Simulation summary

Within GLLB-SC, ZrSi5N8 (space group Pm, no. 6) (-2.4% biaxial strain parallel to (100)) is found to have a calculated smallest direct gap of 4.492 eV. Experimentally, unstrained GaAs (cubic, F-43m) has a band gap of 1.42 eV (direct). Within PW91, wurtzite GaAs (space group P63mc, no. 186) (+0.75% uniaxial strain parallel to [0001]) (remark: doubtful: the gap is so narrow that the bands may be crossed or inverted) is found to have a calculated smallest direct gap of 0.101 eV.